Simulation summary

compound & space group & system & theory & result \\
\hline
La$_{2}$Ru$_{2}$GaSi & P4mm, no. 99 & using the La$_{2}$Ru$_{2}$SnSi cell parameters & DFT-HSE06 & calculated energy band gap 0.00 eV \\
Fr$_{3}$NaBrCl$_{3}$ & Amm2, no. 38 & - & DFT-PBEsol & 193 nm refractive index 2.118; extinction coefficient k at 193 nm 0.498; long-wavelength index of refraction (isotropic average) 1.645 \\
Sn$_{2}$ZrS$_{4}$Te$_{2}$ & P$\bar{3}$m1, no. 164 & pressure: 4 GPa & DFT (LDA) & volume per atom 21.9 Å3/atom \\
Rb2SiSb2 & Ibam & - & DFT (LDA) & volume per atom 36.5 Å3/atom \\